Calculated properties

Calculations on CaMg2As2(10-11) (P-3m1) with a niobium(110) (Im-3m) overlayer with r2SCAN+rVV10 with HSE06 band edges (remark: this method failed a lab check: a barrier's change between two metals on one substrate) yield an electron barrier of 0.238 eV and a hole barrier of 1.60 eV.
Calculations on Mg4Nb2O9(0001) (P-3c1) with a carbon(0001) (P63/mmc) overlayer with r2SCAN+rVV10 with HSE06 band edges (remark: this method failed a lab check: a barrier's change between two metals on one substrate) yield an electron barrier of 3.58 eV and a hole barrier of 1.67 eV.
With r2SCAN+rVV10 with HSE06 band edges, we obtain for tetracalcium trialuminate (100) (I-43m) with a gold(100) (Fm-3m) overlayer (remark: this method failed a lab check: a barrier's change between two metals on one substrate) an electron barrier of 2.69 eV and a hole barrier of 2.91 eV.
With r2SCAN+rVV10 with HSE06 band edges, we obtain for barium titanate (11-20) (R3m) with an iron platinum (001) (P4/mmm) overlayer (remark: this method failed a lab check: a barrier's change between two metals on one substrate) an electron barrier of 0.343 eV and a hole barrier of 3.32 eV.
With r2SCAN+rVV10 with HSE06 band edges, we obtain for BaAgSb(10-10) (P63/mmc) with a niobium(110) (Im-3m) overlayer (remark: this method failed a lab check: a barrier's change between two metals on one substrate) an electron barrier of 0.392 eV and a hole barrier of -0.0375 eV.
With r2SCAN+rVV10 with HSE06 band edges, we obtain for single-layer MoSSe (Se side down) on a scandium(0001) electrode (remark: the sheet didn't stay whole; this method failed a lab check: a barrier's change between two contacts, against spectra) an electron barrier of 0.663 eV and a hole barrier of 1.28 eV.
With r2SCAN with HSE06 band edges, we obtain for the Rh2Si/aluminum arsenide (110) contact (remark: this method failed a lab check: a barrier's change between two contacts on one III–V crystal; this method failed a lab check: a barrier's change between two nitrides or other such compounds on Si or Ge) an electron barrier of 0.747 eV and a hole barrier of 1.25 eV.
With r2SCAN+rVV10 with HSE06 band edges, we obtain for monolayer WSSe (S side down) on NiSi2(111) (remark: this method failed a lab check: a barrier's change between two contacts, against spectra) an electron barrier of 0.482 eV and a hole barrier of 1.45 eV.
Calculations on single-layer tungsten disulfide on a tungsten(100) electrode with r2SCAN+rVV10 with HSE06 band edges (remark: this method failed a lab check: a barrier's change between two contacts, against spectra) yield an electron barrier of 0.759 eV and a hole barrier of 1.31 eV.
With r2SCAN+rVV10 with HSE06 band edges, we obtain for Al2Ge2O7(100) (C2/c) with an aluminum(111) (Fm-3m) overlayer (remark: this method failed a lab check: a barrier's change between two metals on one substrate) an electron barrier of 1.80 eV and a hole barrier of 3.86 eV.
With r2SCAN with HSE06 band edges, we obtain for the Zr5Si3/zinc telluride (001) contact (remark: this method failed a lab check: a barrier's change between two contacts on one III–V crystal; this method failed a lab check: a barrier's change between two nitrides or other such compounds on Si or Ge) an electron barrier of 1.24 eV and a hole barrier of 0.721 eV.
With r2SCAN+rVV10 with HSE06 band edges, we obtain for hafnium oxide (101) (P42/nmc) with an yttrium dihydride (111) (Fm-3m) overlayer (remark: this method failed a lab check: a barrier's change between two metals on one substrate) an electron barrier of 1.51 eV and a hole barrier of 4.80 eV.
Calculations on gallium oxide (0001) (R-3c) with a molybdenum monocarbide (11-20) (P-6m2) overlayer with r2SCAN+rVV10 with HSE06 band edges (remark: this method failed a lab check: a barrier's change between two metals on one substrate) yield an electron barrier of 1.35 eV and a hole barrier of 3.29 eV.
Calculations on lead titanate (100) (P4mm) with a beryllium(10-11) (P63/mmc) overlayer with r2SCAN+rVV10 with HSE06 band edges (remark: this method failed a lab check: a barrier's change between two metals on one substrate) yield an electron barrier of 0.334 eV and a hole barrier of 2.52 eV.
With r2SCAN+rVV10 with HSE06 band edges, we obtain for Fm-3m Ag(110) on I41/amd CaCrO4(101), fit 4 (remark: this method failed a lab check: a barrier's change between two metals on one substrate) an electron barrier of 0.297 eV and a hole barrier of 3.26 eV.
With r2SCAN+rVV10 with HSE06 band edges, we obtain for P-6m2 TaN(10-10) on C2/m Al2O3(100) (remark: this method failed a lab check: a barrier's change between two metals on one substrate) an electron barrier of 3.50 eV and a hole barrier of 3.14 eV.
With r2SCAN with HSE06 band edges, we obtain for the cadmium/AlGaAs2(110) contact (remark: this method failed a lab check: a barrier's change between two contacts on one III–V crystal; this method failed a lab check: a barrier's change between two nitrides or other such compounds on Si or Ge) an electron barrier of 1.22 eV and a hole barrier of 0.517 eV.
With r2SCAN with HSE06 band edges, we obtain for the scandium/AlGaAs2(001) contact (remark: this method failed a lab check: a barrier's change between two contacts on one III–V crystal; this method failed a lab check: a barrier's change between two nitrides or other such compounds on Si or Ge) an electron barrier of 0.492 eV and a hole barrier of 1.25 eV.
With r2SCAN+rVV10 with HSE06 band edges, we obtain for Pm-3m FeCo(110) on P4mm BaTiO3(110) (remark: this method failed a lab check: a barrier's change between two metals on one substrate) an electron barrier of 0.0376 eV and a hole barrier of 3.25 eV.
Calculations on beryllium oxide (11-20) (P63mc) with a titanium disilicide (010) (Fddd) overlayer with r2SCAN+rVV10 with HSE06 band edges (remark: this method failed a lab check: a barrier's change between two metals on one substrate) yield an electron barrier of 4.68 eV and a hole barrier of 4.91 eV.
Calculations on barium orthostannate (001) (I4/mmm) with an aluminum(100) (Fm-3m) overlayer, coincidence cell 2 with r2SCAN+rVV10 with HSE06 band edges (remark: this method failed a lab check: a barrier's change between two metals on one substrate) yield an electron barrier of 0.0831 eV and a hole barrier of 4.34 eV.
With r2SCAN+rVV10 with HSE06 band edges, we obtain for C2/m NbSb2(20-1) on I41/a BaMoO4(101) (remark: this method failed a lab check: a barrier's change between two metals on one substrate) an electron barrier of 2.91 eV and a hole barrier of 2.61 eV.
With r2SCAN+rVV10 with HSE06 band edges, we obtain for cesium hexachloroplumbate(IV) (100) (Fm-3m) with a niobium nitride (10-10) (P-6m2) overlayer (remark: this method failed a lab check: a barrier's change between two metals on one substrate) an electron barrier of 0.991 eV and a hole barrier of 1.43 eV.
With r2SCAN+rVV10 with HSE06 band edges, we obtain for aluminum arsenide (110) (F-43m) with a Ti2AlN(0001) (P63/mmc) overlayer, coincidence cell 3 (remark: this method failed a lab check: a barrier's change between two metals on one substrate) an electron barrier of 0.571 eV and a hole barrier of 1.41 eV.
Calculations on magnesium titanate (01-12) (R-3) with a Ru5Si3(010) (Pbam) overlayer with r2SCAN+rVV10 with HSE06 band edges (remark: this method failed a lab check: a barrier's change between two metals on one substrate) yield an electron barrier of 1.87 eV and a hole barrier of 3.40 eV.
With r2SCAN+rVV10 with HSE06 band edges, we obtain for Re(0001) on Sr-ended SrHfO3(010) (orthorhombic perovskite structure) an electron barrier of 2.32 eV.
With r2SCAN+rVV10 with HSE06 band edges, we obtain for gadolinium scandate (001) (Pnma) with a LaRh(010) (Cmcm) overlayer (remark: this method failed a lab check: a barrier's change between two metals on one substrate; 4f levels left out) an electron barrier of 2.55 eV and a hole barrier of 3.74 eV.
With r2SCAN with hybrid band edges, we obtain for the a-Si0.6La0.4O1.8/gallium nitride interface (remark: a learned potential made the glass; this method failed a lab check: barrier for electrons) an electron barrier of 3.13 eV.
With r2SCAN with HSE06 band edges, we obtain for the terbium/Ga2AsSb(001) contact (remark: this method failed a lab check: a barrier's change between two contacts on one III–V crystal; this method failed a lab check: a barrier's change between two nitrides or other such compounds on Si or Ge; 4f levels left out) an electron barrier of -0.239 eV and a hole barrier of 0.650 eV.
Calculations on lanthanum yttrium oxide (100) (Pnma) with a LaPd3(110) (Pm-3m) overlayer with r2SCAN+rVV10 with HSE06 band edges (remark: this method failed a lab check: a barrier's change between two metals on one substrate) yield an electron barrier of 2.81 eV and a hole barrier of 3.55 eV.
With r2SCAN+rVV10 with HSE06 band edges, we obtain for copper gallium sulfide (101) (I-42d) with a Ta2GaC(0001) (P63/mmc) overlayer (remark: this method failed a lab check: a barrier's change between two metals on one substrate) an electron barrier of 1.44 eV and a hole barrier of 0.747 eV.
With r2SCAN+rVV10 with HSE06 band edges, we obtain for Fm-3m Al(110) on Pnma LaYO3(001), fit 3 (remark: this method failed a lab check: a barrier's change between two metals on one substrate) an electron barrier of 2.32 eV and a hole barrier of 4.04 eV.